Simulation summary

- substitutional Si on the Ta site in amorphous Ir₄₅Ta₅₅, sample mean, one value per site: PBEsol on r²SCAN geometries (remark: the same calculation in r2SCAN missed its lab check; a learned potential made the glass; only 2 sites gave a value; sites were chosen for an easy hop of the host's atom) activation energy of the vacancy hop relative to Ta's own (barrier difference less binding) 0.71 eV
- substitutional Pt on the Ta site in amorphous Ir₄₅Ta₅₅, sample mean, one value per site: PBEsol on r²SCAN geometries (remark: the same calculation in r2SCAN missed its lab check; a learned potential made the glass; only 2 sites gave a value; sites were chosen for an easy hop of the host's atom) activation energy of the vacancy hop relative to Ta's own (barrier difference less binding) 0.43 eV
- substitutional Sb on the Ta site in amorphous Ru₅₀Ta₅₀, sample mean, one value per site: PBEsol on r²SCAN geometries (remark: the same calculation in r2SCAN missed its lab check; a learned potential made the glass; only 1 site gave a value; sites were chosen for an easy hop of the host's atom) activation energy of the vacancy hop relative to Ta's own (barrier difference less binding) -1.22 eV